Computed values

According to r2SCAN, Zn at the Σ9 (111)/(-1-15)[1-10] asymmetric tilt grain boundary in fcc Cu (one solute atom per 1.00 nm²) (remark: only its sign was checked against measurements) has a Rice-Wang change in the work of separation per solute atom (negative if embrittling) (solute left where the cleavage finds it) of -0.12 eV and a change in the work of separation per area (solute left where the cleavage finds it) of -0.02 J/m².